sodium gadolinium copper sulfide NaGd<sub>2</sub>CuS<sub>4</sub> (space group Cmcm) by r²SCAN => electron mass parallel to the a-axis 0.37 m0, electron effective mass along b 1.1 m0, c-axis electron effective mass 6.1 m0
calcium magnesium arsenide CaMg<sub>5</sub>As<sub>4</sub> (space group P-3m1) by r²SCAN => conduction-band effective mass parallel to the ab plane 0.30 m0, c-axis electron effective mass 2.0 m0
C<sub>8</sub>H<sub>24</sub>AsInSi<sub>2</sub> (space group P-1) by r²SCAN+rVV10 => electron mass 20° off the [1−10] direction 0.51 m0, electron mass 17° off the [101] direction 0.53 m0, electron mass 10° off the [01−1] direction 0.62 m0
barium manganese platinum oxide Ba<sub>3</sub>Mn<sub>2</sub>PtO<sub>9</sub> (space group R-3m) by r²SCAN+U => conduction-band effective mass parallel to the ab plane 2.1 m0, c-axis electron effective mass 14 m0